Relaxed structures from a DFT study of interstitial H near the interface of HfO2/SiO2 on Si(001)

They can include metastable forms and reference structures, such as a clean host or a free molecule. Learned potentials proposed many of the starting structures, and made any amorphous part.

A periodic cell (H9Hf66O260Si244, net moment 1 μB), relaxed in HSE06:
579
Lattice="10.8885 10.8885 0 -10.8885 10.8885 0 1.0762 -0.3654 37.9438" pbc="T T T"
O -2.561 8.109 0.211
O -8.027 13.611 0.157
O 2.86 13.611 0.156
O -2.561 18.997 0.211
Si -1.419 9.262 0.264
Si -6.851 14.734 0.29
Si 4.038 14.734 0.289
Si -1.418 20.15 0.264
Si 1.602 1.725 0.422
Si 2.012 7.05 0.373
Si -6.777 9.387 0.429
Si 4.112 9.386 0.43
Si 1.602 12.613 0.422
Si 2.012 17.938 0.372
Si -3.68 6.97 0.497
Si -3.68 17.858 0.498
Si -1.705 3.569 0.622
Si -3.376 12.68 0.579
Si 7.512 12.68 0.581
Si -1.705 14.458 0.621
Si 0.25 8.144 1.546
Si 0.25 19.032 1.546
Si -8.054 10.939 1.624
Si 2.834 10.94 1.623
Si 3.032 5.457 1.717
Si -5.248 8.19 1.748
Si 5.641 8.19 1.749
Si -2.4 10.9 1.715
Si 8.489 10.899 1.716
Si -5.211 13.665 1.662
Si 5.677 13.665 1.662
Si 3.031 16.346 1.716
Si -2.574 5.383 1.801
Si -2.573 16.271 1.802
Si 0.108 2.758 1.857
Si 0.107 13.647 1.856
Si -1.096 6.792 2.994
Si -9.356 9.53 2.997
Si 1.532 9.531 2.997
Si -3.849 9.569 3.046
Si 7.039 9.568 3.048
Si -6.612 12.264 2.979
Si 4.276 12.265 2.979
Si -1.096 17.679 2.995
Si 1.566 4.156 3.068
Si -6.543 6.798 3.124
Si 4.346 6.797 3.125
Si 1.565 15.045 3.066
Si -1.099 1.288 3.192
Si -3.961 4.106 3.157
Si -1.1 12.177 3.19
Si -3.96 14.994 3.158
Si -2.536 2.706 4.431
Si 0.217 5.487 4.436
Si -7.972 8.188 4.382
Si -2.478 8.162 4.367
Si 2.916 8.188 4.381
Si -5.253 10.913 4.382
Si 5.634 10.913 4.381
Si -7.954 13.626 4.377
Si -2.535 13.594 4.433
Si 2.932 13.626 4.375
Si 0.218 16.374 4.438
Si -2.478 19.049 4.369
Si -5.242 5.465 4.533
Si -10.626 10.831 4.494
Si 0.261 10.833 4.492
Si -5.241 16.353 4.534
Si -1.153 4.09 5.765
Si 4.257 4.079 5.801
Si -3.828 6.834 5.798
Si 1.571 6.844 5.774
Si -6.598 9.541 5.756
Si -1.149 9.495 5.791
Si 4.288 9.542 5.755
Si -9.275 12.255 5.783
Si -3.902 12.25 5.776
Si 1.609 12.258 5.782
Si 6.985 12.252 5.773
Si -1.152 14.977 5.768
Si 4.254 14.969 5.798
Si -3.827 17.721 5.8
Si 1.572 17.732 5.775
Si -1.148 20.382 5.792
Si 0.217 2.724 7.118
Si 2.912 5.472 7.128
Si -5.223 8.19 7.132
Si 5.664 8.19 7.129
Si -2.521 10.885 7.108
Si 8.366 10.886 7.104
Si -5.246 13.616 7.136
Si 0.216 13.614 7.127
Si 5.64 13.617 7.133
Si 2.913 16.36 7.13
Si -2.493 5.448 7.157
Si 0.209 8.157 7.159
Si -7.928 10.903 7.159
Si 2.954 10.905 7.154
Si -2.492 16.334 7.16
Si 0.212 19.043 7.161
Si -1.167 1.36 8.462
Si -3.887 4.082 8.489
Si 1.562 4.11 8.474
Si -6.59 6.809 8.483
Si -1.142 6.806 8.529
Si 4.294 6.812 8.482
Si -9.312 9.526 8.493
Si -3.857 9.546 8.495
Si 1.572 9.53 8.492
Si 7.027 9.55 8.49
Si -1.17 12.249 8.469
Si -6.564 12.264 8.523
Si 4.316 12.267 8.516
Si -3.885 14.968 8.494
Si 1.563 15.003 8.483
Si -1.14 17.691 8.532
Si 2.953 2.784 9.823
Si 5.647 5.448 9.849
Si 0.17 10.868 9.823
Si 11.061 10.868 9.817
Si 8.354 13.595 9.839
Si 2.954 13.673 9.83
Si -5.238 5.447 9.853
Si 0.213 5.436 9.87
Si -7.931 8.178 9.854
Si -2.519 8.178 9.871
Si 2.952 8.184 9.853
Si 8.369 8.182 9.861
Si -5.18 10.912 9.873
Si 5.693 10.912 9.861
Si -2.534 13.594 9.853
Si 0.214 16.325 9.884
Si 1.565 1.378 11.061
Si 1.56 12.27 11.065
Si -1.2 4.083 11.182
Si -3.898 6.817 11.209
Si 1.586 6.815 11.201
Si 6.984 6.828 11.196
Si -6.527 9.533 11.192
Si 4.348 9.541 11.195
Si -1.198 14.968 11.198
Si 1.59 17.705 11.214
Si 4.311 4.107 11.254
Si -1.18 9.537 11.26
Si 9.708 9.539 11.25
Si -3.842 12.244 11.297
Si 7.035 12.246 11.269
Si 4.318 14.994 11.261
Si 0.176 2.653 12.419
Si -7.917 10.974 12.39
Si 2.954 10.984 12.406
Si 0.183 13.538 12.44
Si -2.555 16.367 12.546
Si -2.546 5.464 12.558
Si 2.964 5.519 12.594
Si -5.201 8.18 12.627
Si 0.218 8.166 12.565
Si 5.68 8.186 12.618
Si -5.218 13.621 12.638
Si 5.69 13.621 12.635
Si 2.969 16.4 12.606
Si 0.221 19.063 12.564
Si -2.536 10.84 12.718
Si 8.333 10.849 12.683
Si 1.532 4.043 13.693
Si -9.219 9.605 13.729
Si 1.679 9.575 13.704
Si 1.534 14.926 13.711
Si -1.157 6.813 13.918
Si -6.608 12.205 13.917
Si -1.076 12.211 13.942
Si 4.298 12.212 13.904
Si 9.788 12.211 13.91
Si -1.165 17.712 13.91
Si -6.63 6.923 14.043
Si 4.239 6.943 14.029
Si -3.906 15.048 13.981
Si 7.016 15.015 14.006
Si 7.002 9.483 14.136
Si -3.881 9.473 14.152
Si 0.028 16.069 15.044
Si 0.562 0.186 15.146
Si 2.62 2.52 15.054
Si 0.044 5.176 15.052
Si 2.654 13.403 15.057
Si -2.213 13.886 15.127
Si -2.165 2.967 15.167
Si -7.608 8.78 15.206
Si 3.271 8.794 15.213
Si -5.79 10.405 15.22
Si 5.096 10.411 15.212
Si -5.027 5.768 15.306
Si 5.837 5.787 15.299
Si -2.639 7.84 15.46
Si 8.235 7.85 15.452
O 1.563 1.396 15.586
O 1.694 12.187 15.566
O -1.078 14.978 15.628
O -1.049 4.079 15.65
O -3.815 6.758 15.768
O 7.052 6.775 15.755
Si 0.198 11.629 15.866
H 0.827 5.799 16.141
H 0.802 16.69 16.14
O 3.039 3.332 16.396
O 3.043 14.235 16.398
O 0.386 10.121 16.461
O -2.816 13.143 16.455
O 8.158 13.089 16.494
O 0.318 21.142 16.546
H -5.515 10.832 16.622
H 5.38 10.838 16.611
O 5.122 5.398 16.709
O 2.557 8.61 16.706
O 5.127 16.285 16.711
O 2.496 19.551 16.674
O -1.961 8.104 16.943
O -1.981 18.994 16.937
H -0.36 12.415 16.985
Si 1.331 9.318 17.516
Si 1.29 20.261 17.519
Si 2.569 3.397 17.941
Si 2.574 14.292 17.943
O 6.452 14.417 17.903
O -0.865 5.917 17.98
Si -3.059 13.621 17.98
Si 7.848 13.603 17.994
O -4.458 14.429 17.956
O -0.859 16.823 17.982
O 1.047 3.986 18.062
Si 5.287 4.664 18.127
O 1.053 14.89 18.061
Si 5.306 15.532 18.118
Si -1.084 7.508 18.183
O 0.369 8.22 18.211
Si -1.101 18.412 18.181
O 0.338 19.149 18.205
O -1.691 14.385 18.443
O -1.685 3.483 18.478
O 3.792 4.241 18.619
Si -0.406 4.498 18.633
O -8.229 12.807 18.562
O 2.642 12.806 18.551
O 3.813 15.111 18.624
Si -0.409 15.396 18.622
O -8.922 10.276 18.678
O 1.961 10.277 18.657
O -3.402 12.375 18.925
O 7.464 12.381 18.951
O -4.948 5.566 19.288
O 5.912 5.598 19.294
Si -8.831 11.663 19.511
Si 2.056 11.657 19.506
O -1.853 7.763 19.617
O -1.869 18.656 19.617
O 0.552 1.274 19.882
O 0.551 12.15 19.882
O -4.23 10.086 19.963
O 6.659 10.081 19.972
O -0.19 4.737 20.204
Si -3.364 11.447 20.233
Si 7.526 11.439 20.246
O -0.203 15.617 20.197
O 9.119 11.151 20.45
O -1.774 11.151 20.454
Si -4.516 5.195 20.805
O 2.925 11.491 20.849
Si -4.523 16.092 20.801
O -7.966 11.496 20.858
Si -0.505 1.039 21.053
O -3.076 4.543 21.093
Si -0.508 11.926 21.054
O -3.083 15.437 21.077
Si -1.691 7.997 21.216
Si -1.697 18.887 21.216
Hf -4.897 8.808 21.288
Hf 5.988 8.807 21.297
O -5.626 15.067 21.436
O 5.266 15.061 21.437
O -4.525 6.669 21.499
O 6.364 6.673 21.507
O -0.537 8.959 21.617
O -3.837 12.12 21.614
O 7.061 12.108 21.631
O -0.537 19.843 21.614
O 3.236 5.78 21.673
O 3.241 16.667 21.669
Hf -1.183 4.475 21.823
Hf -1.191 15.363 21.819
O -0.861 2.424 21.894
O -6.741 8.246 21.879
O 4.143 8.246 21.88
O -0.863 13.312 21.89
O -3.042 8.565 22.025
O 7.845 8.569 22.033
O -1.578 6.585 22.062
O -1.583 17.473 22.059
O 1.553 18.612 22.15
O 2.838 3.17 22.174
Si 3.874 4.39 22.197
O 1.549 7.724 22.155
O 2.841 14.056 22.168
Si 3.876 15.276 22.195
O 0.151 0.292 22.333
O 0.15 11.181 22.334
Si 3.008 7.209 22.375
Si 3.013 18.096 22.371
O -5.472 10.269 22.569
O 5.407 10.273 22.576
Hf -7.765 11.945 22.77
Hf 3.127 11.943 22.765
O 0.38 4.82 23.148
Hf 0.692 9.254 23.133
O 0.377 15.706 23.143
Hf 0.694 20.14 23.128
Hf -3.318 6.647 23.32
O -8.297 9.978 23.277
O 2.589 9.981 23.278
Hf -3.319 17.538 23.323
Hf -4.317 11.756 23.51
Hf 6.57 11.752 23.521
O -6.008 12.839 23.566
O 4.879 12.838 23.569
O 1.576 1.838 23.721
O 1.579 12.725 23.718
O -4.427 5.025 23.826
O 3.831 15.506 23.849
O -4.427 15.914 23.828
Hf -0.46 1.56 23.949
O 3.831 4.62 23.851
O -2.042 4.881 23.944
Hf -0.459 12.45 23.948
O -2.044 15.77 23.941
O 3.342 7.231 24.046
O -5.014 7.623 24.044
O 5.872 7.625 24.046
O -2.491 12.889 23.993
O 8.398 12.889 24.001
O 3.344 18.118 24.043
Hf -6.448 9.211 24.122
Hf 4.436 9.213 24.128
Hf 1.834 3.847 24.178
Hf 1.833 14.736 24.173
Hf -0.472 6.049 24.727
O 0.565 7.846 24.663
O -0.254 10.631 24.735
O 10.635 10.629 24.734
Hf -0.472 16.937 24.725
O 0.566 18.733 24.658
O -2.17 7.453 24.779
O -2.168 18.343 24.78
O -4.675 10.176 24.886
O 6.214 10.171 24.892
Hf 5.034 5.935 24.992
Hf -3.398 14.512 25.015
Hf 7.491 14.512 25.016
Hf 5.035 16.823 24.991
O -7.184 11.236 25.066
O 3.706 11.233 25.07
O 0.108 3.079 25.26
O 0.108 13.968 25.257
O 1.368 16.389 25.449
O 1.367 5.501 25.454
O -4.322 12.584 25.517
O 6.565 12.583 25.523
Hf -6.359 13.092 25.703
Hf 4.527 13.092 25.704
O 2.706 3.022 25.892
O 2.704 13.911 25.89
O -5.312 14.912 25.933
O 5.575 14.912 25.932
Hf 2.149 7.332 26.012
O -7.186 8.79 26.021
O 3.702 8.789 26.027
Hf 2.15 18.22 26.008
O -4.198 6.285 26.331
O 6.691 6.284 26.33
O 3.746 6.041 26.509
O -2.283 9.781 26.516
O 8.605 9.782 26.518
O 3.746 16.93 26.508
O -1.11 6.012 26.604
O -1.107 16.9 26.602
Hf -4.065 10.66 26.747
Hf -2.593 7.594 26.78
Hf 8.296 7.594 26.78
Hf -0.365 10.443 26.79
Hf 10.524 10.443 26.789
Hf 6.823 10.659 26.752
O 1.453 0.787 26.859
O -2.911 3.768 26.911
O 1.276 9.136 26.874
Hf -7.873 10.485 26.91
Hf 3.015 10.485 26.914
O 1.453 11.676 26.86
O -2.91 14.656 26.91
O 1.277 20.024 26.871
O -0.964 1.47 27.046
O -0.964 12.359 27.044
Hf 0.931 2.725 27.161
Hf 0.932 13.614 27.16
O -6.202 11.804 27.345
O 4.685 11.806 27.348
O -4.389 8.843 27.56
O 6.502 8.84 27.563
Hf -4.384 4.934 27.899
Hf -4.383 15.821 27.898
O -0.919 7.947 28.019
O -0.918 18.835 28.018
O 1.935 6.914 28.067
O 1.934 17.802 28.064
O -0.509 3.928 28.202
O -3.635 12.044 28.176
O 7.254 12.043 28.18
O -0.509 14.816 28.201
O 2.236 3.799 28.321
O 2.236 14.687 28.32
Hf -2.022 13.4 28.38
Hf 8.866 13.4 28.381
Hf 3.374 5.482 28.494
O -2.869 6.188 28.546
O -5.985 14.585 28.473
O 4.903 14.587 28.473
Hf 3.373 16.371 28.493
O -2.867 17.076 28.545
Hf -0.937 5.872 28.745
Hf -0.935 16.761 28.744
O -5.677 6.416 28.845
O 5.212 6.414 28.846
O -8.118 9.728 28.872
O 2.768 9.729 28.876
O -0.271 10.341 28.869
O 10.618 10.34 28.868
Hf 0.827 8.524 28.976
Hf 0.829 19.412 28.974
Hf -5.299 12.782 29.202
Hf 5.589 12.783 29.202
O 0.917 1.882 29.361
Hf -5.124 8.353 29.391
Hf 5.765 8.351 29.393
O 0.916 12.771 29.361
O -3.595 14.367 29.41
O 7.293 14.368 29.411
O 5.399 10.501 29.649
O -5.49 10.503 29.651
O -7.165 12.411 29.898
O 3.724 12.411 29.9
O 0.171 6.949 30.11
O 0.172 17.838 30.109
Hf 2.351 2.985 30.204
Hf 2.351 13.874 30.204
O -1.628 12.768 30.267
O 9.261 12.768 30.267
O 2.889 5.119 30.377
O -3.516 8.233 30.378
O 7.374 8.231 30.379
O 2.888 16.007 30.376
Hf -7.287 10.381 30.525
Hf 3.604 10.382 30.526
Hf -0.001 11.386 30.583
Hf 10.888 11.385 30.582
O -1.348 4.653 30.765
O -1.347 15.542 30.765
O -6.475 8.5 30.899
O 4.415 8.5 30.9
O 0.9 9.369 30.883
O 0.904 20.258 30.881
O -5.036 13.389 31.246
O 5.853 13.388 31.246
Hf -2.963 14.139 31.4
Hf 7.925 14.139 31.401
O 1.94 0.858 31.606
O 1.939 11.746 31.606
O 1.065 3.696 31.67
O 1.065 14.585 31.669
Si -3.174 8.421 31.943
Si 7.716 8.42 31.944
Si -0.304 4.503 31.978
Si -0.304 15.392 31.977
O 3.513 3.4 32.061
O -3.816 4.929 32.096
Hf 0.273 7.873 32.141
O 3.514 14.289 32.06
O -3.815 15.818 32.096
Hf 0.275 18.763 32.14
O -1.715 7.857 32.194
O -1.713 18.746 32.194
O 2.403 7.224 32.26
O -3.42 9.963 32.33
O 7.469 9.962 32.33
O -1.008 10.996 32.279
O 9.881 10.995 32.278
O 2.403 18.112 32.259
Hf 2.519 5.198 32.461
Si -6.061 13.493 32.514
Si 4.827 13.493 32.514
Hf 2.52 16.087 32.461
O 0.357 5.823 32.616
O -3.069 12.608 32.636
O 7.821 12.607 32.637
O 0.357 16.712 32.615
O 3.208 9.85 32.7
O -7.681 9.85 32.7
O -4.375 7.599 32.761
O 6.515 7.599 32.762
Si -2.474 11.148 32.932
Si 8.415 11.147 32.932
O -6.644 12.016 32.879
O 4.243 12.016 32.878
O 4.737 5.965 32.953
Hf -6.828 7.966 32.962
Hf 4.06 7.966 32.963
Si -8.152 11.371 32.995
Si 2.736 11.37 32.995
O 4.737 16.854 32.952
O -1.103 3.599 33.096
Si -4.504 5.951 33.102
Si 6.385 5.951 33.103
O -1.103 14.489 33.095
O 0.295 8.717 33.935
O -5.461 14.196 33.855
O 5.427 14.195 33.855
O 0.295 19.605 33.935
O 1.919 0.788 34.316
O 1.918 11.676 34.316
O 2.445 5.222 34.421
O 2.445 16.11 34.42
O -3.698 5.85 34.516
O -3.697 16.737 34.517
O -2.619 10.966 34.554
O 8.27 10.966 34.554
Si -0.896 3.441 34.753
O 3.422 7.636 34.819
Si -0.895 14.33 34.752
O 3.422 18.524 34.818
O 0.627 2.885 35.103
O 0.627 13.774 35.103
O 3.488 2.525 35.344
O -1.257 4.91 35.307
O -1.625 7.461 35.255
O -2.087 13.397 35.272
O 3.488 13.413 35.343
O 8.802 13.396 35.273
O -1.257 15.798 35.307
O -1.625 18.349 35.255
Si 2.451 6.472 35.441
Si -0.133 8.139 35.368
Si -5.777 13.676 35.383
Si 5.112 13.675 35.383
Si 2.452 17.36 35.44
Si -0.132 19.027 35.368
Si 1.958 1.949 35.458
Si -2.404 6.062 35.487
O -4.682 12.461 35.522
O 6.207 12.46 35.522
Si 1.958 12.837 35.457
Si -2.403 16.95 35.487
Si -3.07 12.136 35.569
Si 7.819 12.136 35.57
O 0.945 6.993 35.731
O 0.945 17.882 35.731
O -0.084 9.216 36.614
O -5.453 14.676 36.63
O 5.435 14.676 36.63
O -0.084 20.103 36.614
O 1.875 1.249 36.916
O 2.874 5.907 36.906
O 1.874 12.138 36.915
O 2.875 16.796 36.905
O -3.029 6.003 36.983
O -3.028 16.89 36.983
O -2.738 11.682 37.072
O 8.151 11.681 37.073
H -0.152 3.627 37.235
H -5.056 9.595 37.162
H 5.834 9.594 37.163
H -0.152 14.517 37.234
O -6.786 7.893 37.901
O 4.103 7.892 37.901
